| Crystal | Symmetry | System | Theory | Result |
|---|---|---|---|---|
| monoclinic NaGaP | C2/m | - | TM | calculated direct band gap 0.943 eV |
| W6PtRh | P4/mmm | +1% uniaxial strain along [001] | DFT (PBEsol) | electronic density of states near the Fermi level (within about 0.2 eV) 0.879 states/eV per atom; E_strain 0.916 meV per atom; applied uniaxial stress (σ > 0 for tension) 1.893 GPa |